Relaxed structures from a DFT study of interstitial N at the coincidence interface of C54 TiSi2(001) with N-terminated TiN(111)

They can include metastable forms and reference structures, such as a clean host or a free molecule. Learned potentials proposed many of the starting structures, and made any amorphous part.

A periodic cell (N77Si80Ti97), relaxed in r2SCAN with the first 59 atoms held:
254
Lattice="11.873 4.1324 0 2.3153 12.3972 0 0.3063 0.0938 21.0042" pbc="T T T"
Ti 1.578 0.713 17.341
Ti 7.681 5.336 17.333
Ti 9.275 7.725 17.336
Ti 6.421 7.929 17.324
Ti 3.5 8.15 17.324
Ti 5.175 10.5 17.3
Ti 6.746 12.921 17.267
Ti 6.043 2.951 17.36
Ti 3.167 3.127 17.389
Ti 10.599 5.1 17.385
Ti 4.798 5.538 17.368
Ti 1.856 5.755 17.435
Ti 12.162 7.48 17.368
Ti 10.864 10.109 17.398
Ti 7.993 10.312 17.367
Ti 2.295 10.737 17.427
Ti 12.488 12.507 17.434
Ti 9.603 12.75 17.401
Ti 11.27 15.127 17.386
N 4.554 2.164 18.408
N 10.671 6.753 18.432
N 7.794 7.007 18.414
N 2.052 7.411 18.446
N 1.678 2.338 18.463
N 6.182 4.607 18.523
N 6.521 9.55 18.486
N 5.36 12.186 18.52
N 9.073 4.479 18.644
N 9.327 9.389 18.632
N 3.772 9.729 18.599
N 10.901 11.841 18.568
N 8.017 12.063 18.587
N 9.78 14.42 18.577
N 14.333 16.489 18.624
N 12.162 9.112 18.674
N 12.675 14.261 18.685
N 3.288 4.793 19.037
N 4.884 7.175 19.005
Ti 4.228 11.303 19.947
Si 6.691 12.444 19.869
Si 4.202 8.616 19.964
Ti 9.151 11.1 19.983
Si 9.044 5.598 20.117
Ti 6.818 7.095 20.14
Ti 11.35 15.359 20.13
Si 1.913 1.937 20.195
Ti 4.386 2.995 20.168
Si 6.701 4.378 20.225
Si 4.327 5.831 20.167
Ti 11.506 7.205 20.189
Si 9.211 8.439 20.199
Si 6.61 9.917 20.213
Si 9.079 14.273 20.209
Si 11.72 4.642 20.271
Ti 1.909 7.104 20.342
Si 11.635 9.757 20.302
Si 11.436 12.152 20.262
Si 13.279 13.705 20.264
Si 2.072 4.324 20.4
Ti 2.792 9.063 1.196
Ti 7.589 9.051 1.228
Si 5.198 10.568 1.249
Si 7.561 11.814 1.181
Ti 5.247 13.255 1.154
Ti 9.981 4.943 1.278
Ti 5.231 4.992 1.3
Si 5.193 7.705 1.3
Si 9.974 10.435 1.331
Si 2.756 11.775 1.269
Ti 9.942 13.201 1.264
Si 12.345 14.676 1.334
Si 0.557 2.266 1.41
Si 5.277 2.266 1.388
Si 7.554 3.549 1.368
Si 2.893 3.605 1.395
Si 2.928 6.329 1.366
Si 7.687 6.338 1.354
Si 9.942 7.641 1.375
Ti 12.398 9.087 1.461
Si 12.286 11.762 1.504
Si 7.667 10.477 3.303
Si 5.139 11.879 3.32
Ti 0.5 0.801 3.442
Si 2.882 2.204 3.407
Si 2.808 7.708 3.438
Si 7.63 7.672 3.423
Ti 5.225 9.125 3.376
Si 2.877 10.486 3.412
Ti 7.569 13.195 3.403
Si 5.186 3.565 3.501
Si 9.917 3.566 3.482
Ti 2.853 4.976 3.523
Ti 7.601 4.951 3.514
Si 10.033 6.336 3.47
Si 5.271 6.389 3.473
Si 12.319 7.665 3.546
Ti 10.022 9.062 3.471
Si 9.966 11.8 3.473
Ti 12.313 13.254 3.485
Si 9.956 14.624 3.488
Si 12.402 10.504 3.581
Si 6.479 8.373 5.444
Ti 6.421 11.188 5.354
Si 3.996 1.573 5.485
Si 1.814 8.611 5.527
Si 4.013 9.804 5.526
Si 8.772 9.821 5.485
Si 4.101 12.566 5.541
Ti 1.661 2.842 5.639
Si 8.83 4.267 5.64
Si 11.136 5.484 5.557
Si 6.334 5.616 5.637
Ti 8.84 7.005 5.644
Ti 4.035 7.101 5.649
Si 8.798 12.589 5.566
Ti 13.523 15.283 5.609
Ti 6.38 2.923 5.722
Si 4.053 4.289 5.679
Si 1.566 5.484 5.656
Si 11.209 8.505 5.658
Ti 11.161 11.12 5.723
Si 11.112 13.902 5.65
Si 1.716 7.217 7.435
Si 6.368 9.824 7.432
Si 11.174 6.883 7.491
Si 8.44 8.589 7.54
Si 6.49 12.494 7.5
Si 11.31 4.18 7.742
Ti 6.407 7.12 7.713
Ti 8.74 11.09 7.677
Ti 4.102 11.236 7.68
Si 8.826 5.589 7.837
Si 3.832 5.861 7.799
Si 10.965 12.639 7.762
Si 8.655 13.793 7.836
Ti 11.122 15.282 7.83
Si 2.288 1.488 7.937
Si 4.628 3.349 7.914
Si 1.812 3.95 7.893
Si 6.705 4.514 7.921
Si 4.335 8.616 7.851
Si 13.454 14.04 7.859
Si 11.409 10.3 8.332
N 6.568 11.133 8.681
Si 9.553 9.319 9.505
Si 8.18 7.077 9.56
Si 3.278 9.766 9.568
Ti 1.872 5.798 9.817
Si 5.814 8.15 9.896
Ti 12.557 12.541 9.886
Ti 6.112 2.924 10.027
Ti 3.183 3.053 9.999
Ti 10.482 5.115 9.952
Ti 4.97 5.499 9.967
Ti 12.141 7.543 9.987
Si 7.528 10.694 10.025
Si 3.89 12.313 9.962
Ti 9.661 12.662 9.992
Si 11.333 15.142 10.277
N 6.564 9.484 10.902
N 12.016 4.198 11.033
N 3.334 4.828 11.018
N 4.583 2.203 11.126
N 10.705 6.741 11.123
N 4.994 7.218 11.13
N 1.998 7.418 11.082
N 12.325 9.134 11.131
N 8.102 11.904 11.133
N 1.66 2.471 11.159
N 9.121 4.284 11.207
N 6.224 4.566 11.177
N 7.855 6.97 11.248
N 9.401 9.379 11.247
N 11.018 11.821 11.173
N 5.138 12.2 11.195
N 12.545 14.189 11.2
N 9.839 14.387 11.159
N 3.608 9.787 11.268
Ti 3.069 1.497 12.317
Ti 9.26 6.022 12.345
Ti 3.358 6.502 12.256
Ti 10.829 8.407 12.337
Ti 2.092 9.032 12.34
Ti 12.337 10.803 12.296
Ti 8.203 13.648 12.338
Ti 7.54 3.674 12.417
Ti 4.668 3.905 12.41
Ti 1.868 4.133 12.375
Ti 12.127 5.848 12.375
Ti 6.342 6.202 12.387
Ti 7.931 8.627 12.403
Ti 4.98 8.856 12.407
Ti 9.557 11.031 12.392
Ti 6.555 11.326 12.383
Ti 3.716 11.464 12.442
Ti 11.096 13.42 12.48
Ti 12.833 15.797 12.457
N 1.568 0.759 13.643
N 6.057 2.924 13.624
N 3.173 3.151 13.634
N 10.6 5.095 13.625
N 7.712 5.309 13.641
N 4.783 5.55 13.611
N 1.909 5.778 13.614
N 12.199 7.514 13.619
N 9.309 7.699 13.617
N 6.406 7.916 13.604
N 3.506 8.125 13.6
N 10.906 10.09 13.644
N 8.005 10.314 13.593
N 5.129 10.519 13.614
N 12.503 12.473 13.643
N 9.61 12.708 13.643
N 6.735 12.938 13.612
N 2.256 10.708 13.666
N 11.279 15.105 13.675
Ti 4.557 2.218 14.844
Ti 4.915 7.183 14.843
Ti 8.146 11.959 14.841
Ti 5.237 12.184 14.841
Ti 1.675 2.435 14.884
Ti 11.927 4.15 14.921
Ti 9.08 4.37 14.882
Ti 6.176 4.587 14.92
Ti 3.304 4.825 14.896
Ti 10.671 6.758 14.873
Ti 7.773 6.973 14.853
Ti 2.03 7.397 14.91
Ti 12.287 9.164 14.886
Ti 9.402 9.385 14.869
Ti 6.517 9.583 14.861
Ti 3.633 9.815 14.867
Ti 11.02 11.768 14.933
Ti 12.654 14.154 14.916
Ti 9.766 14.383 14.891
N 3.058 1.488 16.081
N 7.574 3.647 16.125
N 4.665 3.877 16.127
N 1.798 4.1 16.137
N 12.069 5.818 16.117
N 9.187 6.041 16.123
N 6.272 6.249 16.115
N 3.4 6.467 16.148
N 10.789 8.453 16.114
N 7.892 8.649 16.083
N 5.02 8.84 16.078
N 9.501 11.055 16.149
N 6.641 11.249 16.055
N 3.767 11.457 16.13
N 8.258 13.669 16.084
N 2.133 9.071 16.154
N 12.396 10.826 16.168
N 11.129 13.447 16.159
N 12.771 15.817 16.157

A periodic cell (N77Si80Ti97), relaxed in r2SCAN with the first 59 atoms held:
254
Lattice="11.873 4.1324 0 2.3153 12.3972 0 0.3063 0.0938 21.0042" pbc="T T T"
Ti 1.578 0.713 17.341
Ti 7.681 5.336 17.333
Ti 9.275 7.725 17.336
Ti 6.421 7.929 17.324
Ti 3.5 8.15 17.324
Ti 5.175 10.5 17.3
Ti 6.746 12.921 17.267
Ti 6.043 2.951 17.36
Ti 3.167 3.127 17.389
Ti 10.599 5.1 17.385
Ti 4.798 5.538 17.368
Ti 1.856 5.755 17.435
Ti 12.162 7.48 17.368
Ti 10.864 10.109 17.398
Ti 7.993 10.312 17.367
Ti 2.295 10.737 17.427
Ti 12.488 12.507 17.434
Ti 9.603 12.75 17.401
Ti 11.27 15.127 17.386
N 4.554 2.164 18.408
N 10.671 6.753 18.432
N 7.794 7.007 18.414
N 2.052 7.411 18.446
N 1.678 2.338 18.463
N 6.182 4.607 18.523
N 6.521 9.55 18.486
N 5.36 12.186 18.52
N 9.073 4.479 18.644
N 9.327 9.389 18.632
N 3.772 9.729 18.599
N 10.901 11.841 18.568
N 8.017 12.063 18.587
N 9.78 14.42 18.577
N 14.333 16.489 18.624
N 12.162 9.112 18.674
N 12.675 14.261 18.685
N 3.288 4.793 19.037
N 4.884 7.175 19.005
Ti 4.228 11.303 19.947
Si 6.691 12.444 19.869
Si 4.202 8.616 19.964
Ti 9.151 11.1 19.983
Si 9.044 5.598 20.117
Ti 6.818 7.095 20.14
Ti 11.35 15.359 20.13
Si 1.913 1.937 20.195
Ti 4.386 2.995 20.168
Si 6.701 4.378 20.225
Si 4.327 5.831 20.167
Ti 11.506 7.205 20.189
Si 9.211 8.439 20.199
Si 6.61 9.917 20.213
Si 9.079 14.273 20.209
Si 11.72 4.642 20.271
Ti 1.909 7.104 20.342
Si 11.635 9.757 20.302
Si 11.436 12.152 20.262
Si 13.279 13.705 20.264
Si 2.072 4.324 20.4
Ti 2.789 9.052 1.205
Si 7.552 11.807 1.226
Ti 5.236 13.242 1.186
Ti 9.973 4.935 1.288
Ti 5.223 4.978 1.305
Si 5.189 7.696 1.305
Ti 7.582 9.051 1.251
Si 9.972 10.415 1.347
Si 5.206 10.566 1.269
Si 2.757 11.773 1.277
Ti 9.935 13.185 1.267
Si 12.342 14.669 1.332
Si 5.27 2.233 1.4
Si 0.554 2.251 1.42
Si 7.545 3.534 1.365
Si 2.88 3.575 1.402
Si 2.921 6.311 1.365
Si 7.678 6.342 1.364
Si 9.935 7.635 1.389
Ti 12.389 9.07 1.464
Si 12.277 11.747 1.498
Si 2.813 7.684 3.449
Ti 5.22 9.102 3.395
Si 2.882 10.464 3.417
Si 7.633 10.472 3.368
Si 5.158 11.852 3.37
Ti 0.488 0.791 3.47
Si 2.893 2.198 3.467
Si 5.17 3.544 3.493
Si 9.909 3.552 3.481
Ti 7.585 4.935 3.506
Ti 2.841 4.954 3.52
Si 10.01 6.328 3.492
Si 5.253 6.376 3.482
Si 7.581 7.653 3.451
Ti 9.992 9.046 3.5
Si 9.959 11.778 3.481
Ti 7.552 13.193 3.47
Ti 12.316 13.24 3.475
Si 9.956 14.602 3.478
Si 12.299 7.65 3.556
Si 12.378 10.492 3.568
Si 6.446 8.403 5.517
Si 1.796 8.58 5.515
Si 4.025 9.771 5.541
Si 8.754 9.768 5.543
Ti 6.43 11.195 5.493
Si 4.035 12.503 5.548
Si 3.958 1.516 5.635
Ti 1.647 2.86 5.649
Si 8.812 4.236 5.626
Si 1.582 5.523 5.617
Si 11.129 5.507 5.597
Si 6.318 5.563 5.629
Si 8.83 12.529 5.582
Si 11.116 13.865 5.643
Ti 13.511 15.261 5.6
Ti 6.379 2.856 5.689
Si 4.011 4.226 5.675
Ti 4.011 7.049 5.69
Ti 8.789 6.973 5.678
Si 11.211 8.457 5.691
Ti 11.169 11.086 5.734
Si 1.863 7.246 7.475
Si 6.335 9.754 7.529
Si 2.353 1.238 7.639
Si 10.758 6.898 7.553
Si 4.69 2.848 7.742
Si 11.262 4.166 7.737
Ti 6.349 7.027 7.71
Si 8.463 8.507 7.657
Ti 8.78 11.056 7.695
Ti 4.029 11.188 7.706
Si 1.628 4.379 7.814
Si 8.695 5.484 7.843
Si 3.82 5.582 7.804
Si 11.082 12.612 7.768
Si 8.876 13.746 7.805
Si 13.451 14.025 7.847
Ti 11.131 15.255 7.82
Si 6.577 4.391 7.885
Si 4.27 8.555 7.859
Si 6.485 12.121 7.938
N 1.706 2.692 8.318
Si 11.5 10.299 8.335
Si 9.637 9.392 9.499
Si 8.053 6.973 9.556
Si 3.203 9.678 9.597
Si 7.42 10.859 9.831
Ti 3.169 3.181 9.882
Ti 10.461 5.109 9.945
Ti 1.884 5.831 9.873
Ti 12.167 7.544 9.905
Si 5.763 8.218 9.851
Ti 12.592 12.553 9.89
Ti 6.107 2.909 10.009
Ti 5.014 5.567 10.012
Si 3.855 12.145 9.979
Ti 9.691 12.632 9.991
Si 11.335 15.133 10.276
N 6.554 9.56 10.769
N 12.003 4.175 11.042
N 3.358 4.866 11.036
N 4.559 2.245 11.083
N 1.695 2.477 11.093
N 10.725 6.746 11.088
N 5.007 7.255 11.133
N 2.007 7.436 11.128
N 12.333 9.14 11.124
N 8.102 11.914 11.096
N 9.839 14.386 11.146
N 9.117 4.282 11.201
N 6.232 4.57 11.168
N 7.85 6.976 11.248
N 9.416 9.371 11.212
N 11.028 11.821 11.181
N 5.131 12.195 11.183
N 12.545 14.194 11.216
N 3.607 9.797 11.287
Ti 3.079 1.504 12.247
Ti 12.142 5.848 12.332
Ti 9.264 6.026 12.337
Ti 3.366 6.518 12.273
Ti 10.839 8.401 12.309
Ti 12.339 10.812 12.309
Ti 6.57 11.314 12.337
Ti 8.197 13.649 12.306
Ti 7.54 3.681 12.41
Ti 4.67 3.915 12.392
Ti 1.873 4.137 12.357
Ti 6.347 6.221 12.408
Ti 7.936 8.648 12.356
Ti 4.986 8.869 12.41
Ti 2.093 9.051 12.368
Ti 9.544 11.031 12.378
Ti 3.719 11.468 12.465
Ti 11.088 13.421 12.477
Ti 12.832 15.806 12.459
N 1.575 0.768 13.628
N 6.054 2.926 13.611
N 3.178 3.149 13.61
N 10.609 5.105 13.612
N 7.717 5.311 13.637
N 4.789 5.553 13.614
N 1.913 5.777 13.614
N 12.203 7.514 13.596
N 9.308 7.71 13.595
N 6.415 7.929 13.599
N 3.514 8.136 13.614
N 10.904 10.089 13.63
N 8.004 10.316 13.574
N 5.138 10.53 13.615
N 12.499 12.476 13.65
N 9.602 12.71 13.631
N 6.73 12.938 13.583
N 2.255 10.716 13.676
N 11.275 15.108 13.675
Ti 4.555 2.221 14.831
Ti 7.778 6.979 14.841
Ti 4.921 7.187 14.848
Ti 8.142 11.963 14.826
Ti 5.242 12.195 14.831
Ti 1.678 2.437 14.864
Ti 11.926 4.156 14.918
Ti 9.081 4.377 14.879
Ti 6.182 4.587 14.92
Ti 3.309 4.826 14.892
Ti 10.677 6.761 14.861
Ti 2.031 7.396 14.916
Ti 12.287 9.162 14.879
Ti 9.402 9.388 14.852
Ti 6.522 9.587 14.851
Ti 3.635 9.822 14.875
Ti 11.016 11.769 14.931
Ti 12.652 14.156 14.919
Ti 9.762 14.383 14.887
N 6.641 11.251 16.05
N 3.059 1.491 16.075
N 7.577 3.647 16.123
N 4.667 3.876 16.123
N 1.798 4.1 16.131
N 12.07 5.824 16.112
N 9.19 6.046 16.118
N 6.276 6.25 16.113
N 3.403 6.467 16.149
N 10.787 8.455 16.107
N 7.894 8.651 16.079
N 5.025 8.844 16.076
N 9.498 11.055 16.144
N 3.77 11.463 16.128
N 8.255 13.669 16.078
N 2.135 9.072 16.155
N 12.394 10.825 16.165
N 11.127 13.448 16.158
N 12.771 15.819 16.157

A periodic cell (N77Si80Ti97), relaxed in r2SCAN with the first 59 atoms held:
254
Lattice="11.873 4.1324 0 2.3153 12.3972 0 0.3063 0.0938 21.0042" pbc="T T T"
Ti 1.578 0.713 17.341
Ti 7.681 5.336 17.333
Ti 9.275 7.725 17.336
Ti 6.421 7.929 17.324
Ti 3.5 8.15 17.324
Ti 5.175 10.5 17.3
Ti 6.746 12.921 17.267
Ti 6.043 2.951 17.36
Ti 3.167 3.127 17.389
Ti 10.599 5.1 17.385
Ti 4.798 5.538 17.368
Ti 1.856 5.755 17.435
Ti 12.162 7.48 17.368
Ti 10.864 10.109 17.398
Ti 7.993 10.312 17.367
Ti 2.295 10.737 17.427
Ti 12.488 12.507 17.434
Ti 9.603 12.75 17.401
Ti 11.27 15.127 17.386
N 4.554 2.164 18.408
N 10.671 6.753 18.432
N 7.794 7.007 18.414
N 2.052 7.411 18.446
N 1.678 2.338 18.463
N 6.182 4.607 18.523
N 6.521 9.55 18.486
N 5.36 12.186 18.52
N 9.073 4.479 18.644
N 9.327 9.389 18.632
N 3.772 9.729 18.599
N 10.901 11.841 18.568
N 8.017 12.063 18.587
N 9.78 14.42 18.577
N 14.333 16.489 18.624
N 12.162 9.112 18.674
N 12.675 14.261 18.685
N 3.288 4.793 19.037
N 4.884 7.175 19.005
Ti 4.228 11.303 19.947
Si 6.691 12.444 19.869
Si 4.202 8.616 19.964
Ti 9.151 11.1 19.983
Si 9.044 5.598 20.117
Ti 6.818 7.095 20.14
Ti 11.35 15.359 20.13
Si 1.913 1.937 20.195
Ti 4.386 2.995 20.168
Si 6.701 4.378 20.225
Si 4.327 5.831 20.167
Ti 11.506 7.205 20.189
Si 9.211 8.439 20.199
Si 6.61 9.917 20.213
Si 9.079 14.273 20.209
Si 11.72 4.642 20.271
Ti 1.909 7.104 20.342
Si 11.635 9.757 20.302
Si 11.436 12.152 20.262
Si 13.279 13.705 20.264
Si 2.072 4.324 20.4
Ti 2.782 9.032 1.184
Ti 7.58 9.029 1.246
Si 7.55 11.784 1.225
Ti 5.232 13.216 1.182
Ti 5.217 4.945 1.296
Ti 9.969 4.912 1.279
Si 2.912 6.275 1.349
Si 7.675 6.314 1.35
Si 5.187 7.675 1.287
Si 9.965 10.397 1.342
Si 5.203 10.545 1.271
Si 2.753 11.761 1.271
Ti 9.93 13.162 1.27
Si 12.336 14.653 1.326
Si 0.554 2.22 1.424
Si 5.268 2.207 1.399
Si 2.871 3.543 1.402
Si 7.539 3.508 1.362
Si 9.938 7.609 1.383
Ti 12.385 9.044 1.46
Si 12.271 11.71 1.498
Si 5.291 6.333 3.428
Si 7.636 7.627 3.432
Si 2.796 7.668 3.388
Ti 5.221 9.07 3.381
Si 2.868 10.448 3.381
Si 7.643 10.442 3.365
Si 5.158 11.813 3.384
Ti 0.519 0.747 3.476
Si 2.911 2.155 3.47
Si 5.177 3.507 3.499
Si 9.916 3.523 3.476
Ti 2.86 4.924 3.513
Ti 7.612 4.905 3.496
Si 10.045 6.293 3.479
Ti 10.014 9.02 3.487
Si 9.962 11.746 3.486
Ti 7.565 13.16 3.467
Ti 12.3 13.216 3.454
Si 9.954 14.578 3.48
Si 12.327 7.615 3.554
Si 12.394 10.444 3.58
Ti 3.994 6.943 5.534
Si 6.452 8.316 5.452
Si 1.769 8.521 5.457
Si 3.994 9.732 5.505
Si 8.79 9.733 5.546
Ti 6.429 11.121 5.496
Si 3.949 1.4 5.625
Si 8.821 4.195 5.631
Si 11.127 5.401 5.579
Si 6.332 5.521 5.605
Si 11.223 8.437 5.649
Si 4.089 12.453 5.615
Si 8.814 12.497 5.595
Si 11.107 13.828 5.637
Ti 13.515 15.205 5.596
Ti 1.635 2.758 5.667
Ti 6.376 2.82 5.693
Si 4.028 4.217 5.683
Si 1.592 5.417 5.651
Ti 8.836 6.922 5.658
Ti 11.19 11.051 5.741
Si 1.721 7.187 7.422
Si 11.118 6.804 7.506
Si 4.333 8.366 7.465
Si 6.523 9.635 7.484
Si 8.609 8.445 7.648
Ti 6.47 7.005 7.665
Ti 8.805 11.023 7.704
Si 4.594 2.886 7.756
Si 11.305 4.079 7.759
Si 8.756 5.463 7.842
Si 3.823 5.789 7.766
Ti 4.03 11.006 7.762
Si 11.053 12.574 7.775
Si 8.831 13.739 7.813
Si 13.428 13.927 7.808
Ti 11.13 15.213 7.82
Si 2.297 1.356 7.941
Si 1.816 3.957 7.883
Si 6.597 4.383 7.866
Si 6.403 12.044 7.934
Si 11.503 10.216 8.318
N 4.23 9.027 9.048
Si 9.664 9.357 9.525
Si 8.104 6.961 9.56
Ti 1.909 5.814 9.817
Si 5.68 8.333 9.804
Si 2.961 9.905 9.776
Si 7.426 10.862 9.837
Ti 10.478 5.139 9.94
Ti 12.546 12.558 9.915
Ti 6.094 2.918 9.998
Ti 3.177 3.08 9.958
Ti 5 5.596 9.985
Ti 12.103 7.619 9.954
Si 3.895 12.332 9.951
Ti 9.676 12.646 9.989
Si 11.319 15.155 10.277
N 6.555 9.589 10.8
N 12.016 4.229 11.043
N 3.356 4.861 11.005
N 4.576 2.228 11.112
N 1.665 2.505 11.134
N 10.701 6.761 11.117
N 5.007 7.283 11.106
N 2.002 7.438 11.091
N 12.337 9.169 11.14
N 8.102 11.926 11.103
N 9.832 14.4 11.149
N 9.118 4.299 11.201
N 6.224 4.589 11.151
N 7.847 6.993 11.245
N 9.41 9.39 11.233
N 11.022 11.831 11.184
N 5.131 12.231 11.206
N 12.538 14.222 11.222
N 3.564 9.869 11.383
Ti 3.073 1.528 12.305
Ti 9.256 6.044 12.34
Ti 3.364 6.532 12.259
Ti 10.828 8.421 12.335
Ti 7.919 8.666 12.348
Ti 12.341 10.815 12.304
Ti 6.559 11.337 12.335
Ti 8.197 13.668 12.32
Ti 7.524 3.697 12.406
Ti 4.667 3.933 12.386
Ti 1.878 4.156 12.359
Ti 12.132 5.883 12.354
Ti 6.336 6.24 12.382
Ti 4.979 8.88 12.409
Ti 2.083 9.044 12.377
Ti 9.542 11.046 12.381
Ti 3.715 11.515 12.476
Ti 11.092 13.434 12.481
Ti 12.822 15.822 12.469
N 6.053 2.94 13.614
N 3.178 3.17 13.626
N 10.598 5.118 13.621
N 7.707 5.325 13.631
N 4.785 5.568 13.608
N 1.913 5.793 13.616
N 12.201 7.533 13.613
N 9.299 7.721 13.602
N 6.406 7.94 13.593
N 3.508 8.144 13.613
N 10.901 10.105 13.639
N 8.001 10.328 13.577
N 5.133 10.547 13.617
N 9.603 12.721 13.638
N 6.734 12.951 13.597
N 1.566 0.793 13.651
N 2.246 10.733 13.689
N 12.494 12.489 13.656
N 11.27 15.122 13.676
Ti 4.559 2.233 14.838
Ti 7.768 6.989 14.838
Ti 4.916 7.198 14.841
Ti 8.141 11.971 14.832
Ti 5.243 12.206 14.842
Ti 1.674 2.45 14.88
Ti 11.921 4.172 14.931
Ti 9.072 4.386 14.883
Ti 6.176 4.597 14.916
Ti 3.306 4.835 14.891
Ti 10.669 6.77 14.872
Ti 2.027 7.407 14.916
Ti 12.286 9.173 14.884
Ti 9.398 9.396 14.859
Ti 6.518 9.596 14.852
Ti 3.63 9.833 14.875
Ti 11.013 11.778 14.937
Ti 12.644 14.168 14.931
Ti 9.764 14.393 14.888
N 3.059 1.498 16.081
N 7.571 3.652 16.124
N 4.665 3.883 16.126
N 1.799 4.11 16.137
N 12.068 5.832 16.118
N 9.183 6.052 16.119
N 6.272 6.255 16.112
N 3.402 6.472 16.147
N 10.786 8.461 16.11
N 7.891 8.655 16.08
N 5.022 8.848 16.075
N 9.495 11.058 16.147
N 6.641 11.255 16.052
N 3.768 11.468 16.13
N 8.255 13.674 16.081
N 2.132 9.078 16.157
N 12.394 10.831 16.168
N 11.124 13.452 16.162
N 12.768 15.826 16.159
